First-principles data

Calculations on Sr2Sb2O7 (space group Imma) (-1.6% biaxial strain in the (001) plane) with r2SCAN yield a first-shell O bond distance (max.) of 2.008 angstrom and a (001) out-of-plane strain of 1.069 %. Calculations on monoclinic AlNbO4 (+1% isotropic strain within the (001) plane) with r2SCAN yield a first-shell O bond distance (max.) of 2.192 angstrom and a (001) out-of-plane strain of -0.575 %. With r2SCAN, we obtain for ordered K0.5Rb0.5AgO2 (space group Amm2) a first-shell O bond distance (max.) of 2.009 angstrom. With r2SCAN, we obtain for Ba2SrCu3O6 (space group C2/m) (+1.6% biaxial strain in the (100) plane) a first-shell O bond distance (max.) of 2.000 angstrom and a (100) out-of-plane strain of -1.146 %.